{"compound": "diamond cubic Si", "space_group": "Fd-3m", "system": "point defect Pt_i, charge +1, spin 1/2, about C2h symmetry, nucleus: Si with 4 Si at 2.35 to 2.37 Å, 3.75 Å from the atom with the most spin, mean of 4 alike", "method": "DD-PBE0 on HSE06 geometries", "remark": "probably depends on the cell's size; the isotropic part lacks core polarization", "isotropic ²⁹Si hyperfine parameter A_iso [MHz]": -4.63, "b(²⁹Si) (A∥ = a + 2b) [MHz]": -1.63}
{"compound": "beta-Si3N4", "space_group": "P63/m", "system": "point defect C_i, charge 0, spin 1, about Cs symmetry, nucleus: Si with 4 N at 1.72 to 1.74 Å, 3.3 Å from the atom with the most spin, mean of 2 alike", "method": "r²SCAN on HSE06 geometries", "remark": "the isotropic part lacks core polarization", "isotropic ²⁹Si hyperfine parameter A_iso [MHz]": -3.33, "b(²⁹Si) (A∥ = a + 2b) [MHz]": -0.48}
{"compound": "4H-SiC", "space_group": "P63mc", "system": "F on C's site next to a vacancy of C, 4H polytype, charge 0, spin 1/2, on the quasi-cubic site of C and the quasi-cubic site of C, about C1 symmetry, nucleus: Si with 4 C at 1.85 to 1.90 Å, 2.9 Å from the atom with the most spin", "method": "HSE06", "remark": "the isotropic part lacks core polarization", "isotropic ²⁹Si hyperfine parameter A_iso [MHz]": -28.5, "b(²⁹Si) (A∥ = a + 2b) [MHz]": -1.99}
{"compound": "alpha-quartz SiO2", "space_group": "P3221", "system": "interstitial O next to interstitial O, charge +1, spin 1/2, about C2 symmetry, nucleus: Si with 4 O at 1.60 to 1.64 Å, 2.75 Å from the atom with the most spin, mean of 2 alike", "method": "r²SCAN on HSE06 geometries", "remark": "the isotropic part lacks core polarization", "isotropic ²⁹Si hyperfine parameter A_iso [MHz]": -0.58, "b(²⁹Si) (A∥ = a + 2b) [MHz]": -0.54}